* tetragonal CaZnO2 (P-4m2, tetragonal): SevenNet-l3i5 (machine-learned potential) volume 15 Å³/atom
* tetragonal Mg4SiGe (P4/mmm, tetragonal), under uniaxial strain of +1.5% in the [100] direction: PET-MAD-S 1.6+D3(BJ) (machine-learned potential) (remark: without LO-TO splitting) ω_max(Γ) 347 cm^-1
* PtSSe, two-dimensional crystal: PBE electron affinity 4.4 eV
* L12 TaRh3 (Pm-3m): PET-OMat-S (machine-learned potential) minimum optical phonon frequency ω_min at the Γ point (imaginary modes negative) 124.3 cm^-1
* rhombohedral ErTlTe2 (R-3m, rhombohedral): r²SCAN+rVV10 net magnetic moment μ 0.7 μ_B/atom
* trigonal CaCd2As2 (P-3m1, trigonal): PBE (remark: doubtful: the gap is so narrow that the bands may be inverted) me* 0.03 m₀
* Sn5Si (P-3m1): PBEsol theoretical density 5.342 g/cc, mean distance to the closest neighbouring atom 2.711 Å, a 4.504 Å, unit cell dimension c 22.00 Å, avg. NN distance at the Sn site (4 neighbors) 2.774 Å
* C15 CaAl2: LDA electronic DOS in a window of about ±0.2 eV centered on the Fermi energy 0.464 states/eV per atom
* tetragonal Zr2GeSiO8 (I-4, tetragonal), +2% biaxial (100) strain at constant perpendicular cell length: rigid-ion Morse (force field) energy difference ΔE with respect to the unstrained lattice 13.70 meV atom⁻¹, mean in-plane normal stress in the tension-positive convention 9.994 GPa
* Na3LiS4 (P-6m2), -3% uniaxial strain along [0001], other dimensions held: PBEsol (remark: doubtful) average electronic part of the relative permittivity 4.529
* monoclinic Li2TaNbO6 (C2, monoclinic): PBEsol a 5.040 Å, lattice constant b 9.594 Å, unit cell dimension c 5.045 Å, theoretical density 5.350 g/cc, mean distance to the closest neighbouring atom 1.978 Å
* tetragonal SnSi4C5 (I-4m2, tetragonal), [100]–[001] shear strain: +3.6%: GFN1-xTB (tight binding) me* 0.45 m₀
* ScYN2 (P3m1): SevenNet-0 (machine-learned potential) G_Hill 48.55 GPa, VRH Young's modulus 128.9 GPa, elastic tensor component C11 183.9 GPa, elastic tensor component C12 134.6 GPa, elastic tensor component C13 79.26 GPa, elastic tensor component C33 179.2 GPa
* monoclinic ZrPtS4 (C2/m, monoclinic): optB88-vdW volume 21 Å³/atom
* hexagonal ScPbPI2 (P-6m2, hexagonal), fixed YPbPI2 cell: r²SCAN+rVV10 theoretical min. direct gap 1.237 eV
* rhombohedral ScBi2AlO6 (R3, rhombohedral): r²SCAN me* 1.11 m₀
* tetragonal Sr2HfMnO6 (P4/mmm, tetragonal): PBEsol (remark: not the ground state; doubtful) electronic DOS in a window of about ±0.2 eV centered on the Fermi energy 0.151 states/eV per atom, DOS spin polarization near EF 89.65 %
* hcp Rh (P63/mmc): SCAN minimum optical phonon frequency ω_min at the Γ point (imaginary modes negative) 146.1 cm^-1
* monoclinic Ti4V3N7 (C2/m, monoclinic): GFN1-xTB (tight binding) G_Hill 82.07 GPa, VRH Young's modulus 218.6 GPa, Poisson's ratio νH in the Hill approximation 0.332, polycrystalline longitudinal sound velocity 7.195 km s⁻¹, polycrystalline shear wave velocity 3.611 km s⁻¹, Debye temperature from elastic constants 594.7 K
* InAl3As3Sb (Ima2): SevenNet-0 (machine-learned potential) minimum optical phonon frequency ω_min at the Γ point (imaginary modes negative) 51.45 cm^-1
* monoclinic AuAg2Cu2In7 (P2, monoclinic), biaxially strained by -3% in the (001) plane: MACE-MPA-0 (machine-learned potential) energy difference ΔE with respect to the unstrained lattice 9.509 meV atom⁻¹, mean in-plane normal stress in the tension-positive convention -2.446 GPa
* TiS2 (P-3m1), +1% biaxial strain in the (0001) plane: PBE average Fermi velocity 3.120 10⁵ m/s
* monoclinic MgHg3O4 (Pm, monoclinic): revTPSS (remark: doubtful: it includes the strain energy of another functional's geometry) ΔHf -0.7 eV atom⁻¹
* trigonal Hf2ZrBC2 (P3m1, trigonal), under uniaxial strain of +2% in the [0001] direction: PBE electronic DOS in a window of about ±0.2 eV centered on the Fermi energy 0.233 states/eV per atom, energy difference ΔE with respect to the unstrained lattice 4.531 meV atom⁻¹, longitudinal stress in uniaxial tension (+) or compression (−) 5.495 GPa